intermetallic Ag₉InSn₂ (space group P-6m2), (0001) in-plane biaxial strain of +3%; DFT-r2SCAN (remark: doubtful); energy relative to the unstrained cell 13.38 meV/atom
copper(I) dicyanamide (CuC₂N₃) (space group Pnma), (001) in-plane biaxial strain of +2%; DFT-PBEsol; energy relative to the unstrained cell 0.165 meV/atom; mean in-plane stress, positive in tension 0.360 GPa
strontium iridium cobalt silicide Sr₂IrCoSi₂ (space group P-4m2); SevenNet-0 (machine-learned potential) (remark: doubtful: it relaxed to a cell whose proportions differ from the given one's by over 8%); bulk modulus 41 GPa
cadmium chromium vanadium oxide CdCr₂VO₆ (space group R3); DFT-HSE06; largest spin moment on one atom 2.913 μB
C₂Cl₄N₃P (space group Cmcm), external pressure of 1.5 GPa; r²SCAN+D3(BJ); volume 17.6 Å³/atom
platinum molybdenum sulfide Pt₂MoS₆ (space group C2/m); PBEsol+DMFT; largest lasting moment of a d shell in the paramagnet 1.530 μB; largest instantaneous moment of a d shell 2.217 μB
Al₂AuCo₂FeTi₂ (space group P-4m2), (001) biaxial strain, ε∥ = +1.5%, ε⊥ = 0; DFT-PBEsol; magnetic moment 0.00 μB/atom
molybdenum nickel boride MoNiB₂ (space group Pnma); DFT-PBEsol; formation energy -0.44 eV/atom
intermetallic Nb₃Ru₄Sn (space group R-3m); vdW-DF3-opt2; volume 15.9 Å³/atom
lead magnesium zinc selenide Pb₂MgZnSe₄ (space group Pm); DFT-r2SCAN; formation energy -0.81 eV/atom
ZnNbF6 (space group Fm-3m), -1.5% biaxial strain in the (001) plane, other dimensions held; DFT-PBEsol; calculated band gap 0.00 eV
strontium lanthanum ruthenium germanide SrLaRu₂Ge₂ (space group P4mm); DFT-PBEsol; density of states within about 0.2 eV of the Fermi level 0.752 states/eV per atom
sodium aluminum sulfide NaAlS₂ (space group R-3m); DFT-HSE06; calculated smallest direct gap 2.052 eV
intermetallic RuIrNi₂Al₄ (space group Pmm2), (001) in-plane biaxial strain of +1.5%; DFT-PBEsol; energy relative to the unstrained cell 6.475 meV/atom; mean in-plane stress, positive in tension 5.355 GPa
Ga3In4As4Sb3 (space group R3m), at 2 GPa; PET-OMat-S+D3(BJ) (machine-learned potential); volume 27.7 Å³/atom
Ti2SeS (space group P-3m1); SOGGA (remark: doubtful: it includes the strain energy of another functional's geometry); formation energy -1.39 eV/atom